Computed values

α-quartz GeO2 (P3121), vacancy of Ge next to interstitial H, in its lowest form at each charge; DD-r2SCAN (remark: not checked against measurements); Ω_rel at q = 0: -12.6 Å3
gallium nitride GaN, native nitrogen interstitial, ground-state structure at each charge state q; DD-r2SCAN (remark: not checked against measurements); Ω_rel at q = 0: 11.8 Å3; rate of change of formation energy with (001) in-plane biaxial tensile strain at charge 0: -288 meV/%; strain derivative of the defect formation energy for uniaxial stress along [100] (tensile strain positive), charge state 0, minimum over defect orientations: -129 meV/%; dE_f/dε for uniaxial stress ∥ [100] (ε > 0 in tension, q = 0, max. over orientations): -32 meV/%
bixbyite In2O3 (Ia-3), pair made of oxygen-site carbon and oxygen-site fluorine, ground-state structure at each charge state q; HSE06 (remark: not checked against measurements); trace of the relaxation volume tensor for q = +1, EF at the VBM: 7.5 Å3; relaxation volume for q = +1, EF at the CBM: 13.5 Å3; biaxial strain coefficient of the defect formation energy ((001) plane, tensile positive), lowest value over all orientations, charge state +1, Fermi energy at the valence-band edge: -186 meV/%; (dE_f/dε_∥)_max over orientations, (001) biaxial strain, tension positive, q = +1, EF = E_VBM: 88 meV/%; minimum ∂E_form/∂ε over orientations, uniaxial tension along [110] with lateral relaxation, charge state +1, Fermi level at Ev: -124 meV/%; maximum strain derivative of the defect formation energy over orientations, uniaxial tension along [110], charge state +1, Fermi level at the VBM: 61 meV/%
4H-SiC, pair made of carbon-site chlorine and hydrogen in an interstitial position, ground-state structure at each charge state q; DD-r2SCAN (remark: not checked against measurements); trace of the relaxation volume tensor for q = +2, EF at the VBM: 13.1 Å3; relaxation volume for q = +2, EF at the CBM: 14.0 Å3; dΔE_f/dε for (001) in-plane biaxial strain (positive in tension), q = +2, εF = 0 at the VBM: -421 meV/%; minimum ∂E_form/∂ε over orientations, uniaxial tension along [100] with lateral relaxation, charge state +2, Fermi level at Ev: -172 meV/%; maximum strain derivative of the defect formation energy over orientations, uniaxial tension along [100], charge state +2, Fermi level at the VBM: -160 meV/%
Si, pair made of a substitutional zinc dopant and lithium in an interstitial position, ground-state structure at each charge state q; DD-r2SCAN; trace of the relaxation volume tensor for q = -1, EF at the VBM: 6.8 Å3; relaxation volume for q = -1, EF at the CBM: 9.5 Å3; dΔE_f/dε for (001) in-plane biaxial strain (positive in tension), q = -1, εF = 0 at the VBM: -53 meV/%; minimum ∂E_form/∂ε over orientations, uniaxial tension along [110] with lateral relaxation, charge state -1, Fermi level at Ev: -30 meV/%; maximum strain derivative of the defect formation energy over orientations, uniaxial tension along [110], charge state -1, Fermi level at the VBM: -20 meV/%
gallium arsenide GaAs, gallium-site copper, ground-state structure at each charge state q; DD-r2SCAN; trace of the relaxation volume tensor for q = -2, EF at the VBM: -3.8 Å3; relaxation volume for q = -2, EF at the CBM: -40.3 Å3; dΔE_f/dε for (001) in-plane biaxial strain (positive in tension), q = -2, εF = 0 at the VBM: 20 meV/%; formation energy change per unit tensile strain under [110] uniaxial stress, q = -2, EF at the valence band maximum: 10 meV/%
α-MoSi2, molybdenum-site cadmium; r2SCAN (remark: not checked against measurements); defect relaxation volume: 9.5 Å3; rate of change of formation energy with (001) in-plane biaxial tensile strain: -267 meV/%; strain derivative of the defect formation energy under uniaxial tension along [100]: -102 meV/%
cubic BAs, boron-site cobalt, ground-state structure at each charge state q; DD-r2SCAN (remark: not checked against measurements); Ω_rel at q = 0: 11.2 Å3; lower bound over defect orientations of the formation energy change per unit tensile biaxial strain in the (001) plane, defect charge 0: -243 meV/%; maximum dE_f/dε over defect orientations for biaxial tensile strain in the (001) plane, charge state 0: -113 meV/%; strain derivative of the defect formation energy for uniaxial stress along [110] (tensile strain positive), charge state 0, minimum over defect orientations: -120 meV/%; dE_f/dε for uniaxial stress ∥ [110] (ε > 0 in tension, q = 0, max. over orientations): -56 meV/%